Computed values

When BaSrTi2O6 in Fm-3m is calculated with DFT-PBEsol (remark: doubtful: the cell and its end members may not have kept one structure), the formation energy referenced to the R-3c phases of SrTiO3 and BaTiO3 is 6.756 meV per atom.